[transition-state theory on r2SCAN+rVV10] hydroxylated monoclinic ZrO2(-111), with 4.5 bridging OH per nm², reaction Ru(dmbd)(CO)3 → RuC9H10O3* (in which its C bonds to the surface's O; Ru(dmbd)(CO)3 = tricarbonyl(2,3-dimethylbutadiene)ruthenium), 1.33 nm² cell, gas at 10 Pa (remark: this method missed its lab check on sticking probabilities; the product can fall back, so it assumes a further step that takes 1 s; with estimated vibrations): log10 of the net turnover frequency in s⁻¹ at 150 °C, neglecting competing reactions = -6.7, log10 of the net turnover frequency in s⁻¹ at 250 °C, neglecting competing reactions = -8.6, log10 of the net turnover frequency in s⁻¹ at 350 °C, neglecting competing reactions = -9.8, log10 of the net turnover frequency in s⁻¹ at 450 °C, neglecting competing reactions = -10.7
[PBE0-D3(BJ)/SMD//B3LYP-D4 with 12 explicit outer waters] loss of H⁺ from [Co(H2PO4)(H2O)5]²⁺ to form [Co(HPO4)(H2O)5]⁺ in aqueous solution, ligand, in any protonation state: phosphate (remark: the same calculation in ωB97M-V/SMD missed its lab check; the method's mean absolute error on like measurements is 2.2 log units; a structure keeps a stray imaginary mode): acid ionization constant (pK_a) at 25 °C = -1.3
[HSE06] V_O + NH complex near the a-Al2O3/a-InGa3Zn2O8 interface, 0.3 Å into the a-InGa3Zn2O8 from interface 1 (remark: one site in one model; the passivant doesn't stay bonded at the defect): net spin polarization N↑ − N↓ in charge state +1 = 1 μ_B, largest Hirshfeld atomic magnetic moment, on N, in charge state +1 = 0.77 μ_B
[PBEsol] Zn/Ti co-doped zinc-blende AlN (8.33% Zn and 8.33% Ti, as fractions of cation sites), cell and ions relaxed to zero stress, single Al40Zn4Ti4N48 SQS cell (remark: not checked against measurements): total energy difference with respect to the wurtzite phase = 24.8 meV per formula unit
[LAK on r2SCAN geometries] amorphous InGaZnO4 (cooled at 3 K/ps), Ga atom (bonded to 4 O; 3.42 Å from the defect) at an O vacancy holding one H (charge +1; as H on metal; the missing O was bonded to 2 In, 1 Ga and 1 Zn; nearest metals In at 2.1 Å, Zn at 2.2 Å, Ga at 2.2 Å, In at 2.8 Å and Ga at 3.3 Å) (remark: such values missed their lab check; a learned potential made the glass; includes a lasting rearrangement of the glass): ⁷¹Ga quadrupolar coupling constant C_Q = 11.7 MHz
[transition-state theory on r2SCAN+rVV10] amorphous Si3N4 with 4.3 NH2 and 4.3 NH per nm², MoO2Br2 adsorbed on a full inhibitor layer of acetic acid (bound by AcOH + NH2* → C2H3O2* + NH3; 4.3 per nm²), less one molecule per cell,, 1.16 nm² cell (remark: not checked against measurements; one patch of a glass that a learned potential made; the slab has a lower form; with estimated vibrations): Arrhenius parameter Ea of molecular desorption at 400 °C = 1.34 eV, log10 A (s⁻¹), molecular desorption, 400 °C = 17.9, log10 k_des (k_des in s⁻¹) for desorption of the intact molecule at 250 °C = 4.9, log10 k_des (k_des in s⁻¹) for desorption of the intact molecule at 400 °C = 7.8, log10 k_des (k_des in s⁻¹) for desorption of the intact molecule at 550 °C = 9.6
[HSE06 on r2SCAN+rVV10 geometries] polar orthorhombic (Pca21) Hf0.5Zr0.5O2 with Y on 6.25% of the cation sites and compensating vacancies on 1.56% of the O sites, (111) epitaxial film, biaxial strain of +1%, alloy modelled by one Hf15Zr15Y2O63 SQS, spatially uniform switching by oxygen transit through the metal planes, via Pbcm: calculated band gap (at the transition state) = 4.9 eV
[optB88-vdW//rev-vdW-DF2] CHCO* → CHC* + O* on Ru(10-15) (remark: not checked against measurements): reaction energy at infinite separation of the adsorbed species = -1.24 eV
[r2SCAN on r2SCAN+rVV10 geometries] a free-standing (101) film of 8 cation layers cut from polar orthorhombic (Pca21) HfO2, polar axis c, with 1 × (OH⁻ added on the positive face and H⁺ added on the negative face) per 36 Å² cell (remark: not checked against measurements; sensitive to the arrangement of H): vacuum level offset ΔE_vac (positive polar face minus negative polar face) = 0.20 eV
[r2SCAN] ScRuP (#189): lattice constant a = 6.538 Å, c = 3.620 Å
[PBEsol] Nd-doped wurtzite AlN with Nd on 4.17% of cation sites, cell and ions relaxed to zero stress, single Al46Nd2N48 SQS cell: static relative permittivity εr normal to c at constant strain = 8.87, static k value along c at fixed strain = 10.54
[rev-vdW-DF2//r2SCAN+rVV10] MoF6 adsorbed on AlN(0001), with NH2 on three in four of the top Al atoms and NH3 on the rest, coverage 1.00 per nm², intact (remark: not checked against measurements; the gap nearly closes, so it's sensitive to the cell and method; the slab has an unscreened polarization field): adsorption energy, defined as E(adsorbate/surface) − E(surface) − E(free adsorbate) = -0.48 eV